When Co4RuBe20Al4Si (#160) is calculated with r2SCAN, the density ρ is 4.12 g/cc and the ΔE vs. competing phases is 9 meV per atom.
We ran r2SCAN on BaInO3 (Pm-3m) and found that its density ρ is 6.58 g/cc, its ΔE vs. competing phases is 140 meV per atom, its E_coh is 4.60 eV atom⁻¹ and its electronic DOS g(EF) is 0.61 per eV per atom.
We ran PBEsol on ScPt3B (#35) and found that its density ρ is 14.68 g/cc and its electronic DOS g(EF) is 0.30 per eV per atom.
We ran r2SCAN on U2Mo2C3 (#12) and found that its density ρ is 11.60 g/cc, its ΔE vs. competing phases is 34 meV per atom, its E_coh is 6.72 eV atom⁻¹ and its electronic DOS g(EF) is 0.83 per eV per atom.
When ZnPt3O7 (P2/m) is calculated with r2SCAN+U, the density ρ is 10.03 g/cc and the ΔE vs. competing phases is 32 meV per atom.
When Au5Si3 (#30) is calculated with r2SCAN, the density ρ is 12.09 g/cc, the ΔE vs. competing phases is 36 meV per atom, the E_coh is 3.85 eV atom⁻¹ and the electronic DOS g(EF) is 0.28 per eV per atom.
When LiScS2 (#166) is calculated with r2SCAN, the density ρ is 2.69 g/cc, the ΔE vs. competing phases is -83 meV per atom and the E_coh is 4.90 eV atom⁻¹.
We ran r2SCAN+rVV10 on La3As2Se (#71) and found that its density ρ is 6.17 g/cc, its ΔE vs. competing phases is -6 meV per atom, its E_coh is 5.62 eV atom⁻¹ and its electronic DOS g(EF) is 0.31 per eV per atom.